Calculations on the ErPt3/Si (111) interface with r2SCAN yield an interface energy of -0.07 J/m².
Calculations on Si3Ge (210) (P-4m2) [diamond structure (310)] deposited on BiInO3 (100) (Pna21) with r2SCAN+rVV10 yield a work of separation of 1.68 J/m², a shortest distance across of 1.64 Å and an interface dipole of 0.60 eV.
With r2SCAN+rVV10 with HSE06 band edges, we obtain for a Cu (110) (Fm-3m)/Bi12GeO20 (110) (I23) stack (remark: this method failed a lab check: a barrier's change between two metals on one substrate) a hole barrier of 2.32 eV.
Calculations on an Er (0001) (P63/mmc)/SrMg2N2 (0001) (P-3m1) stack with r2SCAN+rVV10 with HSE06 band edges (remark: this method failed a lab check: a barrier's change between two metals on one substrate; 4f levels left out) yield an electron barrier of 0.20 eV and a hole barrier of 2.74 eV.
With r2SCAN+rVV10, we obtain for LuS (100) (Fm-3m) deposited on CaTiO3 (010) (Pnma) a shortest distance across of 2.14 Å and an interface dipole of -1.51 eV.
Calculations on BeSi on amorphous ZrO2 with r2SCAN with HSE06 band edges (remark: a learned potential made the glass; doubtful) yield a hole barrier of 4.236 eV.
With r2SCAN+rVV10, we obtain for Pmmn Ag3Sn(100) on P21/c Sr2B2O5(100) (remark: this method failed a lab check: work of separation) a work of separation of 0.58 J/m².
Calculations on the PdCu/AlGaN2 (000-1) interface with r2SCAN with HSE06 band edges (remark: this method failed its lab check) yield an electron barrier of 2.40 eV and a hole barrier of 1.79 eV.
With r2SCAN+rVV10, we obtain for Ir (111) on top of OsB2 (110) a work of separation of 4.33 J/m², a work of adhesion (at most twice the metal's surface energy) of 4.33 J/m², a contact angle of 61 degrees and a spacing of 1.80 Å.
With r2SCAN+rVV10, we obtain for Al (111) (Fm-3m) deposited on HfS2 (0001) (P-3m1) (remark: this method failed a lab check: work of separation) a work of separation of 0.51 J/m².
With r2SCAN with HSE06 band edges, we obtain for crystalline Ru3Nb on amorphous HfO2, with 4.5 interfacial O atoms per nm² (remark: a learned potential made the glass; doubtful) a hole barrier of 3.376 eV.
Calculations on Im-3m W(110) on F-43m AgI(110) with r2SCAN+rVV10 (remark: this method failed a lab check: work of separation) yield a work of separation of 1.50 J/m².
Calculations on Pm-3m BaZrO3(100) on I-42m Cu2CdSnTe4(001) with r2SCAN+rVV10 with HSE06 band edges yield a valence offset (film less substrate) of -2.12 eV and a conduction offset (film less substrate) of 2.05 eV.
With HSE06 with spin–orbit coupling, we obtain for the InP/In0.4375Al0.125Ga0.4375As0.9375P0.0625 heterojunction on a (001) InP substrate an electron barrier from the first layer into the second of -0.114 eV, a hole barrier from the first layer into the second of -0.395 eV, a calculated first layer's gap of 1.384 eV and a calculated second layer's gap of 0.876 eV.
With r2SCAN+rVV10, we obtain for PdCoO2 (0001) (R-3m) deposited on YOF (0001) (R-3m) (remark: this method failed a lab check: work of separation) a work of separation of 0.96 J/m².
With r2SCAN, we obtain for Mg on β-Ga2O3(010) an interface energy of -3.46 J/m².
With r2SCAN+rVV10, we obtain for NbN (10-10) (P-6m2) deposited on AlP (110) (F-43m) a shortest distance across of 1.79 Å and an interface dipole of 1.13 eV.
Calculations on Co2FeAl (110) (Fm-3m) deposited on SiB3 (110) (Imma) with r2SCAN+rVV10 yield a shortest distance across of 1.99 Å and an interface dipole of 0.64 eV.
Calculations on crystalline Pd3Zr on amorphous HfO2 with r2SCAN with HSE06 band edges (remark: a learned potential made the glass; doubtful) yield a hole barrier of 3.775 eV.
Calculations on bilayer Mn(OH)2 with r2SCAN+rVV10 yield a work of separation of 0.578 J/m², a shear stiffness of 58.3 GPa/nm and a gap between the layers' outermost nuclei of 0.523 Å.
With a dielectric-dependent hybrid with spin–orbit coupling, we obtain for the Sr0.5Pb0.5ZrO3/CaZrO3 heterojunction on a (001) PbSnO3 substrate (remark: this method failed a lab check: barrier for electrons) an electron barrier from the first layer into the second of 0.605 eV.
With r2SCAN, we obtain for As substituting for Si at the NiSi2(110)/Si(110) interface (1.59×10¹⁴ per cm²) (remark: a nearly equal site gives another shift; an idealized interface; this method failed its lab check) a segregation energy (from the interior of Si) of -0.52 eV, a segregation energy (from the interior of NiSi2) of -0.87 eV, a partition energy (inside NiSi2 less inside Si) of 0.35 eV and a shift of the electron barrier (doped less clean) of -0.25 eV.
Calculations on the BeAu/ZnO (10-10) interface with r2SCAN with HSE06 band edges (remark: this method failed its lab check) yield an electron barrier of -0.17 eV and a hole barrier of 2.67 eV.
Calculations on O substituting for As at the NiAl(001)/GaAs(001) interface (1.56×10¹⁴ per cm²) with r2SCAN (remark: an idealized interface; this method failed its lab check on Si and Ge) yield an electron barrier of 0.55 eV and a hole barrier of 0.41 eV.